adsorbate-free W (110) facet, surface W atom (bonded to 10 W, and to C of the adsorbate; level with the adsorbate-free surface's top heavy atom; one of 2 alike) beside intact adsorbed benzene, coverage = 0.88/nm2 | r2SCAN on r2SCAN+rVV10 geometries | Bader effective charge of tungsten in the ground state: 0.13 e | Bader atomic charge q(W) in the core-hole final state, hole charge counted: -0.47 e | range of initial-state W 4f7/2 core-level shifts among like atoms (max − min): 0.14 eV